DFT results

GGA-PBE predicts that Ti2CN (P4/mmm) (+1.5% biaxial strain in the (100) plane) has a lattice constant c of 4.353 Å, a density of 5.014 g/cm³, a mean distance to the nearest neighbour of 2.152 Å, a shortest distance from Ti to its first shell of neighbours of 2.152 Å, a longest distance from Ti to its first shell of neighbours of 2.176 Å and a strain normal to the (100) plane of -0.783 %.
PBE+D3(BJ) predicts that hexagonal HgCuS2 (P-6m2, no. 187) (remark: doubtful) has a lattice constant c of 17.67 Å.